DFT results

Compound	Case	Functional	Remark	¹¹⁵In nuclear quadrupole coupling constant (C_Q) [MHz]
low-density a-InGaZnO4 (ρ = 4.75 g/cm³)	In atom (bonded to 5 O at 2.12 to 2.18 Å), defect-free, quenched sample 3	r2SCAN with semicore states	such values missed their lab check, which had only other elements; a learned potential made the glass	-52